Computed values

At the HSE06 on r2SCAN geometries level, a Zn atom (bonded to 4 O; 3.65 Å from the defect) at interstitial H (charge -1; as H on metal; nearest metals In at 1.8 Å, In at 2.0 Å, Zn at 3.0 Å, Zn at 3.0 Å and Zn at 3.2 Å) in amorphous indium gallium zinc oxide with an atomic ratio of In:Ga:Zn = 1:1:4 (remark: such values missed their lab check; a learned potential made the glass; usually not the lowest form at this charge; includes a lasting rearrangement of the glass) shows a quadrupole coupling C_Q of ⁶⁷Zn of -24.8 MHz.